DFT results

## ordered Hf0.25Zr0.75O2 (#121), point defect Zr_{i}, growth conditions most conducive to defect formation
r²SCAN with HSE06 band edges results
remark: further charges may be stable
formation energy (E_F = E_g/2): -0.16 eV

## CsLiSO4 (Pnma), interstitial H
r²SCAN with HSE06 band edges results
remark: The perfect crystal gains by a distortion that a defect or a carrier set off in another calculation, so it is probably unstable at 0 K, and these numbers are for the undistorted form
ε(+/-) − E_v: 4.52 eV
E_c − ε(+/-): 2.60 eV

## Ca3MgTe4 (010) surface (#65), top layer Ca2Te2, then CaMgTe2, from the bulk band edges
HSE06 results
electron affinity χ: 2.39 eV

## sinoite (Si2N2O), H_{i}–B_{Si} center
HSE06 results
remark: B_Si–H_i(-2) is lower with its parts further apart
complex binding energy ((B_{Si}–H_{i})[2-] formed from B_{Si}[-] + H_{i}[-], positive = bound): -0.68 eV